antifluorite Rb2Se (space group Fm-3m) | r2SCAN+rVV10 | one-dimensional r.m.s. amplitude of vibration of rubidium atoms at 298 K 0.170 Å | one-dimensional r.m.s. amplitude of vibration of selenium atoms at 298 K 0.156 Å
SmBi2O4Cl (space group P4/mmm) | r²SCAN | one-dimensional r.m.s. amplitude of vibration of samarium atoms at 298 K 0.076 Å | one-dimensional r.m.s. amplitude of vibration of bismuth atoms at 298 K 0.077 Å | one-dimensional r.m.s. amplitude of vibration of oxygen atoms at 298 K 0.085 Å | one-dimensional r.m.s. amplitude of vibration of chlorine atoms at 298 K 0.137 Å